Compound & System & Method & Remark & Result \\
\hline
initially bare Cu(100), after adsorbing 7.9 O per nm² & reaction 1/2 O2(g) → O(surface), 1.01 nm² cell & RPBE//r2SCAN+rVV10 & r2SCAN+rVV10 missed its lab check & mean reaction energy (from zero up to this coverage) -1.30 eV; mean reaction energy (from 3.9 per nm² up to this coverage) -1.03 eV \\
O adsorbed on clean Al(100), coverage 25.1 nm⁻² & reaction H2O(g) → O(surface) + H2(g), surface unit cell of 1.27 nm² & RPBE//r2SCAN+rVV10 & r2SCAN+rVV10 missed its lab check; a rebuilt layer, which a real surface needn't reach & mean reaction energy (from zero up to this coverage) -2.02 eV \\
Si(111) slab with H surface coverage of 1.3 atoms per square nanometre, built from the bare (2×2) surface with adatoms and rest atoms & reaction 1/2 H2(g) → H(surface), surface unit cell of 1.53 nm² & rev-vdW-DF2//r2SCAN+rVV10 & r2SCAN+rVV10 missed its lab check on metals & mean reaction energy (from zero up to this coverage) -0.76 eV \\
Si$_{0.5}$Ge$_{0.5}$(100)-(2×1) surface with one Cl on each dimer atom, after F has replaced 6.5 Cl per nm² & reaction Cl(surface) + HF(g) → F(surface) + HCl(g), surface unit cell of 1.23 nm² & rev-vdW-DF2//r2SCAN+rVV10 & r2SCAN+rVV10 missed its lab check on metals; a rebuilt layer, which a real surface needn't reach; one random arrangement of the alloy & mean reaction energy (from zero up to this coverage) -0.15 eV; mean reaction energy (from 4.9 per nm² up to this coverage) -0.23 eV \\
rearranged NH$_{2}$- and NH-terminated amorphous Si$_{3}$N$_{4}$ surface at an adsorbed HF coverage of 1.7 nm⁻² & reaction HF(g) → HF(surface, split or whole), surface unit cell of 1.16 nm² & r2SCAN+rVV10 & not checked against measurements; a rebuilt layer, which a real surface needn't reach; its edge-sharing tetrahedra may be unusually reactive; one patch of a glass that a learned potential made & mean reaction energy (from zero up to this coverage) -2.76 eV; mean reaction energy (from 0.9 per nm² up to this coverage) -2.62 eV \\
initially clean wurtzite ZnO (10$\bar{1}$0) with 3.0 O per nm² replaced by Br at 2 Br per O & reaction O(surface) + 2 HBr(g) → 2 Br(surface) + H2O(g), surface unit cell of 1.34 nm² & RPBE//r2SCAN+rVV10 & not checked against measurements; a rebuilt layer, which a real surface needn't reach & mean reaction energy (from zero up to this coverage) -2.00 eV; mean reaction energy (from 1.5 per nm² up to this coverage) -1.95 eV \\
initially bare m-HfO$_{2}$($\bar{1}$11) after substitution of 6.9 O/nm² by 2 Cl per O removed & reaction O(surface) + Cl2(g) → 2 Cl(surface) + 1/2 O2(g), surface unit cell of 1.31 nm² & HSE06//r2SCAN+rVV10 & not checked against measurements; a rebuilt layer, which a real surface needn't reach & mean reaction energy (from zero up to this coverage) 0.06 eV \\
restructured a-SiO$_{2}$ with OH groups after adsorption of 4.1 HF molecules per nm² & reaction HF(g) → HF(surface, split or whole), surface unit cell of 1.45 nm² & HSE06//r2SCAN+rVV10 & not checked against measurements; a rebuilt layer, which a real surface needn't reach; one patch of a glass that a learned potential made & mean reaction energy (from zero up to this coverage) -0.84 eV; mean reaction energy (from 2.8 per nm² up to this coverage) -0.86 eV \\
NH$_{2}$/NH$_{3}$-terminated AlN(0001) (3:1, one ligand on every top Al) after NH$_{2}$-to-Cl exchange at 9.0 sites/nm² & reaction NH2(surface) + 1/2 Cl2(g) → Cl(surface) + 1/2 N2(g) + H2(g), surface unit cell of 1.00 nm² & HSE06//r2SCAN+rVV10 & not checked against measurements; the polar slab has an unscreened field & mean reaction energy (from zero up to this coverage) -0.57 eV \\
hydroxylated (0001) surface of α-Al$_{2}$O$_{3}$ (15.3 bridging OH per nm²) after OH-to-Cl exchange of 15.3 per nm² & reaction OH(surface) + 1/2 Cl2(g) → Cl(surface) + 1/2 O2(g) + 1/2 H2(g), surface unit cell of 1.37 nm² & RPBE//r2SCAN+rVV10 & not checked against measurements; a rebuilt layer, which a real surface needn't reach & mean reaction energy (from zero up to this coverage) 1.74 eV \\
initially bare rutile-phase TiO$_{2}$(110) with O replaced by Cl (2 Cl per O) at an areal density of 0.9 O nm⁻² & reaction O(surface) + 2 HCl(g) → 2 Cl(surface) + H2O(g), surface unit cell of 1.15 nm² & HSE06//r2SCAN+rVV10 & not checked against measurements; a rebuilt layer, which a real surface needn't reach; sensitive to the slab's thickness & mean reaction energy (from zero up to this coverage) -1.04 eV \\